Simulation summary

At the DD-PBE0 on r²SCAN+rVV10 geometries level, the 8-formula-unit perovskite SrHfO3 cell containing 1 Mg in place of Hf and 1 vacant O site (space group P1, fully optimized lattice, most stable atomic arrangement found) (remark: not checked against measurements) shows a calculated energy gap of 5.03 eV.
At the HSE06 on r²SCAN+rVV10 geometries level, wurtzite AlN with Be on 4.17% of the cation sites and O on 4.17% of the anion sites (stress-free, one quasi-random Al46Be2N46O2 cell) (remark: this method missed its lab check) shows a calculated energy gap (counting any defect levels) of 5.57 eV.